| Formula | Space group | Case | Method | Minimum Co–As interatomic distance in charge state +1 [Å] | Displacement of Co from the lattice site in charge state +1 [Å] | Minimum Co–As interatomic distance in charge state -1 [Å] | Displacement of Co from the lattice site in charge state -1 [Å] | Minimum Co–As interatomic distance in charge state -2 [Å] | Displacement of Co from the lattice site in charge state -2 [Å] |
|---|---|---|---|---|---|---|---|---|---|
| InAl3As4 | P-43m, cubic | Co_Al, chemically ordered alloy | DFT-r2SCAN | 2.34 | 0.01 | 2.40 | 0.00 | 2.37 | 0.12 |